DFT results

formula & symmetry & system & functional & remark & formation energy per atom [eV per atom] \\
\hline
PdZn8 & I4/mmm & - & r²SCAN+SOC & doubtful: it includes the strain energy of another functional's geometry & -0.14 \\
TaNb3As4Se4 & C2 & - & AM05 & doubtful: it includes the strain energy of another functional's geometry & -0.60 \\
MgTa2S4 & Pnnm & - & GGA-PBEsol & - & -1.29 \\
V2Se & P4/nmm & 2D sheet, 1 ML & PET-OMAD-S (machine-learned potential) & doubtful: it includes the strain energy of another functional's geometry & -0.50 \\